Simulation summary

HSEsol run on cubic Li8Be4SnGe3 [No. 215] (remark: doubtful: it includes the strain energy of another functional's geometry) finished: energy of mixing from Li2BeSn and Li2BeGe in the F-43m structure = 10.89 meV/atom
WC run on cubic Li8Be4Sn3Ge [No. 215] (remark: doubtful: it includes the strain energy of another functional's geometry) finished: energy of mixing from Li2BeSn and Li2BeGe in the F-43m structure = 7.470 meV/atom